Simulation summary

r²SCAN on HSE06 geometries predicts that Zn on Ge's site in rutile GeO2 (space group P42/mnm) (charge 0, spin 1, about Cs symmetry) has a net unpaired spin on all germanium atoms combined of -0.06 electrons, a net unpaired spin on all oxygen atoms combined of 1.90 electrons and a net unpaired spin on all zinc atoms combined of 0.17 electrons.
r²SCAN on HSE06 geometries predicts that the N_Ge-V_Ge associate in Ge (measured cell parameters, net charge 0, electron spin 1/2, defect symmetry close to Cs) (remark: probably depends on the cell's size; sensitive to the k-mesh) has a net unpaired spin on all germanium atoms combined of 1.00 electrons and a net unpaired spin on all nitrogen atoms combined of 0.00 electrons.